{"compound": "BaLaNi2N2", "space_group": "Pmc21", "method": "r²SCAN", "mean atomic volume [Å^3/atom]": 18}
{"compound": "MgLa3O5Cl", "space_group": "P4/nmm, #129", "method": "r²SCAN", "mean atomic volume [Å^3/atom]": 16}